When Li3Be2I7 [C2/m] is calculated with r2SCAN+rVV10, the calculated density is 4.18 g/cm^3 and the crystal binding energy relative to isolated atoms is 2.86 eV atom⁻¹.

When CaAl2Se4 [I422] is calculated with r2SCAN meta-GGA, the calculated density is 3.83 g/cm^3 and the crystal binding energy relative to isolated atoms is 4.15 eV atom⁻¹.

When Lu2NH2 [P-3m1] is calculated with r2SCAN meta-GGA, the calculated density is 10.71 g/cm^3, the ΔE vs. competing phases is 13 meV atom⁻¹, the crystal binding energy relative to isolated atoms is 4.89 eV atom⁻¹ and the density of states at the Fermi level is 0.26 per eV per atom.

When Na2BaFeH6 [F-43m] is calculated with r2SCAN meta-GGA, the calculated density is 3.56 g/cm^3, the ΔE vs. competing phases is 25 meV atom⁻¹ and the crystal binding energy relative to isolated atoms is 2.64 eV atom⁻¹.

We ran r2SCAN meta-GGA on Na2Li16Sb [P-3m1] and found that its calculated density is 1.11 g/cm^3, its crystal binding energy relative to isolated atoms is 1.66 eV atom⁻¹ and its density of states at the Fermi level is 0.384 per eV per atom.

We ran DFT (PBEsol) on SbBO3 [P21/c] and found that its calculated density is 4.20 g/cm^3.

We ran r2SCAN meta-GGA on Mg3Ga [Pm-3m] and found that its calculated density is 2.95 g/cm^3, its ΔE vs. competing phases is 31 meV atom⁻¹ and its density of states at the Fermi level is 0.36 per eV per atom.

We ran r2SCAN meta-GGA on KZnGaCl4 [Pnma] and found that its calculated density is 2.57 g/cm^3, its ΔE vs. competing phases is 62 meV atom⁻¹ and its crystal binding energy relative to isolated atoms is 2.95 eV atom⁻¹.

We ran r2SCAN meta-GGA on CuAlGeSiAs4 [I-4] and found that its calculated density is 4.72 g/cm^3, its ΔE vs. competing phases is 2 meV atom⁻¹ and its crystal binding energy relative to isolated atoms is 3.66 eV atom⁻¹.

We ran r2SCAN+rVV10 on AlSeCl [Pnma] and found that its calculated density is 3.04 g/cm^3 and its crystal binding energy relative to isolated atoms is 3.96 eV atom⁻¹. Experiment gives AlSeCl (monoclinic, P21/m) a density of 2.43 g/cm³.

We ran r2SCAN+rVV10 on Cs2SF6 [R3m] and found that its calculated density is 3.90 g/cm^3 and its crystal binding energy relative to isolated atoms is 3.40 eV atom⁻¹.

We ran r2SCAN meta-GGA on BiGeTe [P4/nmm] and found that its calculated density is 7.65 g/cm^3, its ΔE vs. competing phases is 242 meV atom⁻¹, its crystal binding energy relative to isolated atoms is 2.72 eV atom⁻¹ and its density of states at the Fermi level is 0.38 per eV per atom.